* Si on the Ru sublattice at the Σ7 (321)[-111] symmetric tilt GB of CsCl-ordered RuAl, on a Ru site at a distance of 1.5 Å from the grain boundary plane, 1 solute atom per 1.00 nm² of boundary: r²SCAN (remark: not checked against measurements; the solute relaxes over 1 Å off that site) solute binding energy relative to a substitutional site in bulk RuAl, negative if bound -0.50 eV